First-principles data

fluorinated bixbyite Y2O3(111), with 3.1 bridging F per nm², after adsorbing 3.1 HF per nm² (1.94 nm² cell) was studied in r2SCAN+rVV10 (remark: a rebuilt layer, which a real surface needn't reach), where its valence-band maximum (VBM) of the upper half-slab on the absolute vacuum scale equals -5.25 eV and its E_CBM − E_vac for the slab's top half equals -1.05 eV.
diamond(111), with one H on each top C atom, after replacing 4.6 H per nm² by F (0.88 nm² surface cell) was studied in HSE06//r2SCAN+rVV10 (remark: r2SCAN+rVV10 missed its lab check on level shifts), where its valence-band maximum (VBM) of the upper half-slab on the absolute vacuum scale equals -5.63 eV and its E_CBM − E_vac for the slab's top half equals -0.61 eV.
a rearranged form of fluorinated α-Al2O3(1-102), with terminal F and bridging F, after replacing 2.5 O per nm² by 2 F each (1.22 nm² surface cell) was studied in HSE06//r2SCAN+rVV10 (remark: a rebuilt layer, which a real surface needn't reach), where its valence-band maximum (VBM) of the upper half-slab on the absolute vacuum scale equals -10.12 eV and its E_CBM − E_vac for the slab's top half equals -2.63 eV.
a rearranged form of bare monoclinic ZrO2(001), after replacing 2.8 O per nm² by S (1.07 nm² surface cell) was studied in r2SCAN+rVV10, where its valence-band maximum (VBM) of the upper half-slab on the absolute vacuum scale equals -7.18 eV and its E_CBM − E_vac for the slab's top half equals -4.17 eV.
GaN(10-10), with one OH on each top Ga and one H on each top N, after replacing 1.0 OH per nm² by Cl (0.99 nm² cell) was studied in r2SCAN+rVV10, where its valence-band maximum (VBM) of the upper half-slab on the absolute vacuum scale equals -6.78 eV and its E_CBM − E_vac for the slab's top half equals -3.85 eV.
initially clean m-WO₃(001) with substitutional S_O at an areal density of 2.8 nm⁻² (1.08 nm² surface cell) was studied in r2SCAN+rVV10, where its valence-band maximum (VBM) of the upper half-slab on the absolute vacuum scale equals -7.50 eV and its E_CBM − E_vac for the slab's top half equals -6.23 eV.
Within r2SCAN+rVV10, HCl-modified AlN(0001) (8.0 HCl adsorbed per nm², top Al initially 75% NH₂-capped and 25% NH₃-capped) (1.00 nm² surface cell) (remark: the polar slab has an unscreened field) is found to have a valence-band maximum (VBM) of the upper half-slab on the absolute vacuum scale of -6.23 eV.
Br-substituted hydroxylated rutile SnO₂(110) (4.7 terminal and 4.7 bridge-bonded OH per nm², 7.0 OH per nm² replaced by Br) (1.29 nm² surface cell) was studied in HSE06//r2SCAN+rVV10 (remark: sensitive to the slab's thickness), where its valence-band maximum (VBM) of the upper half-slab on the absolute vacuum scale equals -6.43 eV and its E_CBM − E_vac for the slab's top half equals -5.70 eV.